Calculated properties

| compound | system | theory | remark | ⁶⁷Zn quadrupolar coupling constant C_Q [MHz] | quadrupole asymmetry parameter η |
|---|---|---|---|---|---|
| low-density a-InGaZnO4 model with ρ = 5.53 g·cm⁻³ | Zn atom (bonded to 4 O and 1 H; to 5 O without the defect; 1.70 Å from the defect) at interstitial H (charge -1; as H on metal; nearest metals Zn at 1.6 Å, Zn at 1.7 Å, In at 3.2 Å, In at 3.4 Å and Zn at 3.4 Å) | r²SCAN | such values missed their lab check; a learned potential made the glass; usually not the lowest form at this charge | 13.8 | 0.60 |